r2SCAN run on Al8CuTi2 in P4/mmm finished: N(E) within ~0.4 eV of EF = 0.463 states/eV per atom
rev-vdW-DF2 run on Ni4AuPdRh2Ge4 in I4mm, (001)-plane biaxial strain: +1.6% finished: N(E) within ~0.4 eV of EF = 0.354 states/eV per atom